transition-state theory on optB88-vdW//r2SCAN+rVV10 run on clean (100)-oriented TiN surface, reaction [C2H5O]* + Ru(chd)(CO)3 → [C2H5O]Ru(chd)(CO)2* + CO (Ru(chd)(CO)3 = tricarbonyl(1,3-cyclohexadiene)ruthenium) at a full inhibitor layer of ethanol (bound by EtOH → C2H5O* + ½ H2; 6.7 per nm²), 1.78 nm² cell, gas at 10 Pa (remark: not checked against measurements; from a constrained structure, not a true saddle; its electronic state is in doubt; with estimated vibrations) finished: decadic logarithm of the rate coefficient in s⁻¹ for reaction out of the adsorbed state at 250 °C = -42.1
transition-state theory on ωB97M-V//r2SCAN+rVV10 run on amorphous HfO2 bearing 6.7 fluorine atoms per square nanometer, reaction MoO2Cl2 → MoO2Cl* + Cl* (with one of the surface's O pulled off it and onto the Mo in the product's settled form), 1.19 nm² cell, gas at 10 Pa (remark: r2SCAN+rVV10 missed its lab check on sticking probabilities; one patch of a glass that a learned potential made; the slab has a lower form) finished: log10(k_rev/s⁻¹) at 250 °C = 1.9
transition-state theory on optB88-vdW//r2SCAN+rVV10 run on a-SiO2 slab with 4.1 surface OH per nm², trihydrido(trimethylamine)aluminium adsorbed on a full inhibitor layer of (dimethylamino)trimethylsilane (bound by SiMe3(NMe2) + H* → SiC3H9* + C2H7N; 2.8 per nm²), less one molecule per cell,, 1.45 nm² cell (remark: not checked against measurements; one patch of a glass that a learned potential made; the slab has a lower form; with estimated vibrations) finished: molecular desorption activation energy from the local Arrhenius slope at 250 °C = 0.72 eV, log10(k_des/s⁻¹) for molecular desorption at 150 °C = 7.8, log10(k_des/s⁻¹) for molecular desorption at 250 °C = 9.5, log10(k_des/s⁻¹) for molecular desorption at 350 °C = 10.6
rev-vdW-DF2//r2SCAN+rVV10 run on bare W(110), reaction CHO2* + H2 → HCOOH + H* at a full inhibitor layer of HCOOH (bound by HCOOH → CHO2* + ½ H2; 7.4 per nm²), 1.48 nm² cell (remark: r2SCAN+rVV10 missed its lab check on layers' densities and losses) finished: reaction energy from the separated reactants to the adsorbed products = 0.79 eV, ΔEr for non-interacting reactants going to non-interacting products = 1.77 eV, desorption energy of the gaseous by-product = 0.98 eV
transition-state theory on r2SCAN+rVV10 run on Cu(111) (clean surface), reaction Ru(EtCp)(dmpd) → Ru(dmpd)* + EtCp* (Ru(EtCp)(dmpd) = (2,4-dimethylpentadienyl)(ethylcyclopentadienyl)ruthenium) at a full inhibitor layer of 3-hexyne (bound by hexyne → C6H9* + ½ H2; 2.7 per nm²), 1.48 nm² cell, gas at 10 Pa (remark: not checked against measurements; a surface atom is drawn up, over an unknown barrier; from a constrained structure, not a true saddle; with estimated vibrations) finished: log10 A (s⁻¹), reaction from the adsorbed state, 250 °C = 13.6, decadic logarithm of the rate coefficient in s⁻¹ for reaction out of the adsorbed state at 250 °C = -20.4
rev-vdW-DF2//r2SCAN+rVV10 run on Ru(0001) (clean surface), reaction Ru(tmm)(CO)3 → C7H5O3Ru* + H* (by C-H scission; Ru(tmm)(CO)3 = tricarbonyl(trimethylenemethane)ruthenium) at a full inhibitor layer of (dimethylamino)dimethyl(octyl)silane (bound by SiMe2(nOct)(NMe2) → SiC12H28N* + ½ H2; 1.9 per nm²), less one molecule per cell,, 1.57 nm² cell (remark: not checked against measurements; the reference layer relaxed to a lower form; the top may be a constrained point on the way into the layer) finished: TS energy relative to separated reactants = -0.38 eV, ΔE‡ shift of the TS level by the inhibitor (inhibited − uninhibited, best site on each) = 2.65 eV